Calculated properties

## WMo2S2Se4, neutral W-on-Se antisite (next to 1 Mo and 2 W) in a sheet, 27-atom cell
PBE results
M_tot per cell: 2 μB
largest on-site spin moment: 1.124 μB

## Al4P3Sb (R3m), Ge substituting for Al (site 4 of 4), 1 in 16
PBEsol results
N(E) within ~0.4 eV of E_F: 0.117 states/eV per atom

## Pd2GeSi (Pmn21), (100) surface, 7.0 Å film
PBEsol results
N(E) within ~0.2 eV of E_F: 0.370 states/eV per atom

## triclinic Se8S (P1)
LDA results
remark: doubtful: it includes the strain energy of another functional's geometry
E_form: 0.0 eV per atom

## monoclinic ordered Hf0.5Zr0.5O2 (Pc), (010) surface plane, 5.0 Å film
PBEsol results
electron affinity χ: 3.8 eV

## trigonal ordered Ge0.25Si0.75 (P3m1), Va_Si× (next to 4 Si), 72-atom cell
r²SCAN results
mean radial shift ⟨Δr⟩ of the defect's first neighbours (negative if inward): -0.598 Å
maximum host-atom displacement: 2.281 Å

## orthorhombic Zn2MgO3 (Pmm2), Va_Zn× (site 1 of 3), 24-atom cell
PBEsol results
M_tot per cell: 1.989 μB
largest on-site spin moment: 0.311 μB

## tetragonal TlNi2S2 (I4/mmm), (101) surface plane, 3.6 Å film
r²SCAN results
surface formation energy: 0.4 J/m²